a regular In-O bond near the interface of amorphous SiO2 on amorphous InGaZnO4 (model 2), 0.4 Å into the amorphous SiO2 from interface 1, total charge 0, reaction: In-O + HF → In-F + H-O; DFT-HSE06 (remark: one path at one site in one model; the bonds that change differ from those named; not checked against measurements); energy of the reaction-path starting point relative to the neutral site and HF at infinite separation 0.03 eV; TS energy referenced to the separated reactants, neutral site and gas-phase HF 1.42 eV; energy of the final state with respect to the neutral site plus free HF 1.36 eV
ordinary Ga–O bond in the vicinity of the interface of amorphous Al2O3 on amorphous InGaZnO4, 2.3 Å into the amorphous InGaZnO4 from interface 1, total charge 0, reaction: among the atoms of Ga-O + HF, a step that breaks Ga-O and O-H and forms O-H; RPBE (remark: one path at one site in one model; not checked against measurements); energy of the reaction-path starting point relative to the neutral site and HF at infinite separation 0.47 eV; energy of the final state with respect to the neutral site plus free HF 0.47 eV
ordinary Al–O bond in the vicinity of the interface of amorphous ZrO2 on amorphous Al2O3, 1.0 Å into the amorphous Al2O3 from interface 1, total charge 0, reaction: among the atoms of Al-O + HF, a step that breaks Zr-F, Zr-F, O-Al, O-H and Al-O and forms O-H, Al-F and Al-F; RPBE (remark: one path at one site in one model; an end point may not be fully relaxed; not checked against measurements); energy of the reaction-path starting point relative to the neutral site and HF at infinite separation 0.62 eV; energy of the final state with respect to the neutral site plus free HF 0.56 eV
ordinary Hf–O bond in the vicinity of the interface of amorphous HfO2 on amorphous InGaZn4O7, 1.7 Å into the amorphous HfO2 from interface 2, total charge 0, reaction: among the atoms of Hf-O + HF, a step that breaks In-F, Zn-F, Hf-O, Hf-O and O-H and forms Zn-O, O-H, Hf-F and Hf-F; HISS (remark: one path at one site in one model; not checked against measurements); energy of the reaction-path starting point relative to the neutral site and HF at infinite separation -0.44 eV; energy of the final state with respect to the neutral site plus free HF 0.60 eV
ordinary Si–O bond in the vicinity of the interface of amorphous HfO2 on amorphous SiO2, 1.3 Å into the amorphous SiO2 from interface 1, total charge 0, reaction: Si-O + HF → Si-F + H-O; HISS (remark: one path at one site in one model; an end point may not be fully relaxed; the path dips below its start; not checked against measurements); energy of the reaction-path starting point relative to the neutral site and HF at infinite separation 0.09 eV
regular Al-O bond near the interface of Al2O3 on Al0.25Ga0.75N(0001), 1.6 Å into the amorphous Al2O3 from interface 1, the Ga face, (0001), of Al0.25Ga0.75N against Al2O3, total charge 0, reaction: among the atoms of Al-O + HF, a step that breaks O-Al, Al-F, O-H and Al-F and forms O-H, O-Al, Al-F and Al-F; RPBE (remark: one path at one site in one model; not checked against measurements); energy of the reaction-path starting point relative to the neutral site and HF at infinite separation -0.11 eV; energy of the final state with respect to the neutral site plus free HF 2.14 eV
ordinary Hf–O bond in the vicinity of the interface of amorphous HfO2 on amorphous In2O3, 2.0 Å into the amorphous HfO2 from interface 1, total charge 0, reaction: among the atoms of Hf-O + HF, a step that breaks O-H and forms O-H; r2SCAN+rVV10 (remark: one path at one site in one model; not checked against measurements); energy of the reaction-path starting point relative to the neutral site and HF at infinite separation -1.31 eV; energy of the final state with respect to the neutral site plus free HF -0.80 eV